Calculated properties

We ran HISS on an O vacancy–F complex in the interface region of SiO₂ on Si(001), model no. 3 (0.3 Å into the Si from interface 1) (remark: one site in one model; shallow levels aren't counted) and found that its stable charge state q for EF = EV (Si) is 1 e and its equilibrium charge state at EF = EC in Si is -1 e.